First-principles data

compound & symmetry & functional & ΔH$_{f}$ [eV/atom] \\
\hline
WSnSSe3 & Pmn21 & rVV10 & -0.2 \\